Computed values

## CH3OH(ads) → CH2OH(ads) + H(ads) on Ir(111) at a CO precoverage of 3.9 nm⁻², A = 1.03 nm²
harmonic transition-state theory on RPBE//rev-vdW-DF2 results
remark: any barrier to entering the layer is left out
log10 of the reaction probability per collision from the gas (300 °C, if the layer doesn't block it): -14.8